Calculated properties

Within r²SCAN, ScHf5Co6 (Immm, no. 71) is found to have a ρλ product along the least favorable axis of 19.0 ×10⁻¹⁶ Ω m² and a spin polarisation of the current of 69 %. YMnGa4 (Pmma, no. 51) was studied in r²SCAN, where its ρλ product along the least favorable axis equals 35.4 ×10⁻¹⁶ Ω m². zinc silicon arsenide (R3m, no. 160) was studied in r²SCAN, where its ρλ product along the least favorable axis equals 226 ×10⁻¹⁶ Ω m². NiPdTe (Pnma, no. 62) was studied in r²SCAN, where its ρλ product along the least favorable axis equals 24.3 ×10⁻¹⁶ Ω m².